[HSE06] Co5AlSi4 (space group P4/mmm, #123): density of states within about 0.2 eV of the Fermi level = 0.113 states/eV per atom, largest spin moment on one atom = 0.993 μB
[r²SCAN] WPd2NiGe2 (space group P-4m2, #115): density of states within about 0.2 eV of the Fermi level = 0.941 states/eV per atom